Simulation summary

Co3 Sn4 (C2/m, monoclinic) (no spin) was studied in vdW-DF-C09, where its density of states within about 0.4 eV of the Fermi level equals 1.016 states/eV per atom. TaNb6WC4 (P3m1) (+0.5% biaxial strain in the (0001) plane) was studied in r2SCAN+SOC, where its density of states within about 0.4 eV of the Fermi level equals 0.380 states/eV per atom. Hf1 O4 V1 (P-42_1m, tetragonal) (on the lattice of HfNbO4) was studied in DFT-PBEsol, where its density of states within about 0.4 eV of the Fermi level equals 0.394 states/eV per atom, its spin polarisation near the Fermi level equals 97.52 % and its largest spin moment on one atom equals 1.012 μB. Within rSCAN, Au1 Ni3 Sn2 (P6/mmm, hexagonal) (P6/mmm order with 67% unlike pairs) is found to have a density of states within about 0.4 eV of the Fermi level of 0.654 states/eV per atom. Ge1 La6 S2 Te3 (C2/m, monoclinic) (+2.4% uniaxial strain along [010], other dimensions held) was studied in DFT-r2SCAN, where its density of states within about 0.4 eV of the Fermi level equals 0.476 states/eV per atom, its energy relative to the unstrained cell equals 5.734 meV/atom and its uniaxial stress, positive in tension equals 2.400 GPa. Within rVV10, Mn1 Nb1 Ni2 (I4/mmm, tetragonal) (spins 120° spiral) is found to have a density of states within about 0.4 eV of the Fermi level of 1.009 states/eV per atom, a largest spin moment on one atom of 2.001 μB and an energy relative to the parallel start of 126.1 meV per Mn atom. Hf2 Pt1 Se8 Ti1 (P2/m, monoclinic) (at 2 GPa) was studied in rev-vdW-DF2 (remark: doubtful: the average over energy may be far from the value at the Fermi level itself, and can even change the other way), where its density of states within about 0.4 eV of the Fermi level equals 0.265 states/eV per atom. Within DFT-PBEsol, Ba2 Bi2 S7 (Imma, orthorhombic) (remark: doubtful) is found to have a density of states within about 0.4 eV of the Fermi level of 0.245 states/eV per atom. brownmillerite Sr2Fe2O5 (Pbcm, orthorhombic) (+0.8% uniaxial strain along [010]) was studied in DFT-PBEsol, where its density of states within about 0.4 eV of the Fermi level equals 0.442 states/eV per atom, its spin polarisation near the Fermi level equals -37.21 %, its largest spin moment on one atom equals 3.359 μB, its energy relative to the unstrained cell equals 0.249 meV/atom and its uniaxial stress, positive in tension equals 0.860 GPa. As measured, unstrained Sr2Fe2O5 (Pnma) has an ordered moment of 4.5 μB (for Fe, 77 K). Pd1 Pt1 Sb4 (R-3m, rhombohedral) was studied in DFT-PBEsol, where its density of states within about 0.4 eV of the Fermi level equals 0.338 states/eV per atom and its energy relative to the P4/mmm order equals 0.721 meV/atom. Within DFT-HSE06, Fe7 Pd3 (C2/m, monoclinic) (spins ferromagnetic) is found to have a density of states within about 0.4 eV of the Fermi level of 0.336 states/eV per atom, a spin polarisation near the Fermi level of -41.98 % and a largest spin moment on one atom of 3.398 μB. Ni7AgIn4 (Imm2) was studied in DFT-r2SCAN, where its density of states within about 0.4 eV of the Fermi level equals 0.675 states/eV per atom.